- Fm-3m Cu(110) on Pnma InSbS3(001): r²SCAN+rVV10 shortest distance across the interface 2.20 angstrom, potential step due to the interface dipole -0.359 eV
- BaSnO₃(110) (Pm3̄m) covered by Ge₃N₄(101̄0) (P31c): r²SCAN+rVV10 with HSE06 band edges hole barrier from Ge₃N₄ into BaSnO₃ 2.36 eV, electron barrier from BaSnO₃ into Ge₃N₄ 3.60 eV